{"compound": "β-Si3N4", "space_group": "P63/m", "system": "C on N's site next to C on Si's site, charge +2, C1 but nearly Cs symmetry, atom: the defect's C with the longer distance to its nearest N, with 1 N, 1 C and 1 Si as neighbours", "method": "r²SCAN", "Einstein frequency along the stiffest axis (all other atoms fixed) [cm^-1]": 987, "Einstein-oscillator wavenumber ν̃_E for one atom vibrating along its second-stiffest axis in an otherwise rigid lattice [cm^-1]": 808, "single-atom vibrational frequency in the softest direction with all other atoms frozen [cm^-1]": 489}
{"compound": "monoclinic ZrO2", "space_group": "P21/c", "system": "C on O's site next to Mg on Zr's site, charge +4, at a 3-fold site of O, C1 symmetry, atom: the defect's C, with 3 O, 1 Mg and 2 Zr as neighbours", "method": "r²SCAN", "Einstein frequency along the stiffest axis (all other atoms fixed) [cm^-1]": 1390, "Einstein-oscillator wavenumber ν̃_E for one atom vibrating along its second-stiffest axis in an otherwise rigid lattice [cm^-1]": 1239, "single-atom vibrational frequency in the softest direction with all other atoms frozen [cm^-1]": 716}
{"compound": "diamond cubic Si", "space_group": "Fd-3m", "system": "interstitial Be, charge +2, Td symmetry, atom: the defect's Be, with 10 Si as neighbours", "method": "PBEsol at r2SCAN's lattice", "Einstein frequency along the stiffest axis (all other atoms fixed, 64-site supercell, single k-point) [cm^-1]": 246}
{"compound": "4H-silicon carbide", "system": "complex formed by an oxygen interstitial and a nitrogen-for-carbon substitution (O_i–N_C), 4H polytype, charge -1, Cs symmetry, atom: the defect's N, with 4 Si as neighbours", "method": "r²SCAN", "remark": "further local modes may be missing", "Einstein frequency along the stiffest axis (all other atoms fixed) [cm^-1]": 777, "Einstein-oscillator wavenumber ν̃_E for one atom vibrating along its second-stiffest axis in an otherwise rigid lattice [cm^-1]": 683, "single-atom vibrational frequency in the softest direction with all other atoms frozen [cm^-1]": 440}
{"compound": "alpha-quartz silica", "system": "complex formed by a missing oxygen atom and an aluminum-for-silicon substitution (V_O–Al_Si), charge +1, C1 symmetry, atom: the defect's Al, with 3 O as neighbours", "method": "RPBE at r2SCAN's lattice", "Einstein frequency along the stiffest axis (all other atoms fixed) [cm^-1]": 662}
{"compound": "monoclinic gallium oxide", "system": "complex formed by a hydrogen interstitial and a missing gallium atom (H_i–V_Ga), charge -2, at a 4-fold site of Ga, 4-fold site of Ga and a 4-fold site of Ga, C1 symmetry, atom: the defect's H, with 1 O as neighbours", "method": "r²SCAN", "Einstein frequency along the stiffest axis (all other atoms fixed) [cm^-1]": 3514, "Einstein-oscillator wavenumber ν̃_E for one atom vibrating along its second-stiffest axis in an otherwise rigid lattice [cm^-1]": 844, "single-atom vibrational frequency in the softest direction with all other atoms frozen [cm^-1]": 650}
{"compound": "sinoite (disilicon dinitride oxide)", "system": "complex formed by a missing silicon atom and a fluorine-for-oxygen substitution (V_Si–F_O), charge -3, C1 symmetry, atom: the defect's F, with 1 Si as neighbours", "method": "r²SCAN", "Einstein frequency along the stiffest axis (all other atoms fixed) [cm^-1]": 727, "Einstein-oscillator wavenumber ν̃_E for one atom vibrating along its second-stiffest axis in an otherwise rigid lattice [cm^-1]": 233, "single-atom vibrational frequency in the softest direction with all other atoms frozen [cm^-1]": 197}
{"compound": "bixbyite In2O3", "space_group": "Ia-3", "system": "C on O's site next to C on O's site, charge +2, C2 symmetry, atom: the other of the defect's two C, with 1 C and 2 In as neighbours", "method": "r²SCAN", "Einstein frequency along the stiffest axis (all other atoms fixed) [cm^-1]": 1337, "Einstein-oscillator wavenumber ν̃_E for one atom vibrating along its second-stiffest axis in an otherwise rigid lattice [cm^-1]": 451, "single-atom vibrational frequency in the softest direction with all other atoms frozen [cm^-1]": 217}
{"compound": "wurtzite gallium nitride", "space_group": "P63mc", "system": "complex formed by a hydrogen interstitial and a missing gallium atom (H_i–V_Ga), charge -1, C1 but nearly Cs symmetry, atom: the defect's H, with 1 N as neighbours", "method": "r²SCAN", "Einstein frequency along the stiffest axis (all other atoms fixed) [cm^-1]": 3170, "Einstein-oscillator wavenumber ν̃_E for one atom vibrating along its second-stiffest axis in an otherwise rigid lattice [cm^-1]": 1024, "single-atom vibrational frequency in the softest direction with all other atoms frozen [cm^-1]": 953}
{"compound": "monoclinic hafnium oxide", "system": "lithium interstitial (Li_i), charge +1, C1 symmetry, atom: the defect's Li, with 5 O and 2 Hf as neighbours", "method": "HSE06 at r2SCAN's lattice", "Einstein frequency along the stiffest axis (all other atoms fixed) [cm^-1]": 704}
{"compound": "rock-salt magnesium oxide", "system": "complex formed by a boron-for-magnesium substitution and a boron-for-magnesium substitution (B_Mg–B_Mg), charge 0, C2 symmetry, atom: one of the defect's two B, with 3 O, 1 B and 3 Mg as neighbours", "method": "r²SCAN", "remark": "the structure may be metastable in r2SCAN", "Einstein frequency along the stiffest axis (all other atoms fixed) [cm^-1]": 1081, "Einstein-oscillator wavenumber ν̃_E for one atom vibrating along its second-stiffest axis in an otherwise rigid lattice [cm^-1]": 693, "single-atom vibrational frequency in the softest direction with all other atoms frozen [cm^-1]": 589}
{"compound": "HfSiO4", "space_group": "I41/amd", "system": "B on Si's site next to F on O's site, charge 0, Cs symmetry, atom: the defect's F, with 2 Hf, 1 B and 2 O as neighbours", "method": "r²SCAN", "Einstein frequency along the stiffest axis (all other atoms fixed) [cm^-1]": 468, "Einstein-oscillator wavenumber ν̃_E for one atom vibrating along its second-stiffest axis in an otherwise rigid lattice [cm^-1]": 350, "single-atom vibrational frequency in the softest direction with all other atoms frozen [cm^-1]": 198}